Simulation summary

Formula & Case & Functional & Shortest C(adsorbate)-Hf(surface) bond length [Å] & Shortest Al(adsorbate)-O(surface) bond length [Å] & Largest Δr(Al–C) upon adsorption [Å] \\
\hline
AlMe3 adsorbed on hydroxylated monoclinic HfO2(001), with 7.6 bridging OH per nm² & not dissociated, surface concentration 0.95E14 cm-2 & r²SCAN+rVV10 & 2.78 & 1.84 & 0.081 \\